First-principles data

When Al on Sn's site next to Ta on Sn's site in rutile SnO2 (space group P42/mnm) (charge +1, spin 1/2, about Cs symmetry, nucleus: Sn with 6 O at 2.07 to 2.08 Å, 4.6 Å from the atom with the most spin) is calculated with DD-PBE0 on HSE06 geometries (remark: the isotropic part lacks core polarization), the ¹¹⁹Sn isotropic hyperfine parameter is 16.4 MHz and the axial component b of the tin-119 hyperfine tensor (A∥ = A$_{iso}$ + 2b) is 0.40 MHz. We ran DD-PBE0 on HSE06 geometries on a pair made of substitutional Sn and substitutional Mg in diamond (C) (charge +1, spin 1/2, about Cs symmetry, nucleus: Sn with 6 C at 1.97 to 2.31 Å and 1 Mg at 2.26 Å, part of the defect, 1.99 Å from the atom with the most spin) (remark: the isotropic part lacks core polarization) and found that its ¹¹⁹Sn isotropic hyperfine parameter is 689 MHz and its axial component b of the tin-119 hyperfine tensor (A∥ = A$_{iso}$ + 2b) is -49.4 MHz. When a pair made of Ni at an interstitial site and substitutional Sn in Si (charge +1, spin 1/2, about Cs symmetry, nucleus: Sn with 4 Si at 2.51 to 2.66 Å and 1 Ni at 2.52 Å, part of the defect, 2.52 Å from the atom with the most spin) is calculated with PBEsol on HSE06 geometries (remark: sensitive to the k-mesh; the isotropic part lacks core polarization), the ¹¹⁹Sn isotropic hyperfine parameter is -13.2 MHz and the axial component b of the tin-119 hyperfine tensor (A∥ = A$_{iso}$ + 2b) is -62.8 MHz.